DFT results

SnTiBiLiO6 in R3, superlattice with 1/1 periodicity
functional: PBEsol
formation energy: -2.05 eV/atom

PbSe, sheet, two layers, parallel, Pb over Se
functional: HSE06@PBE
calculated band gap: 1.12 eV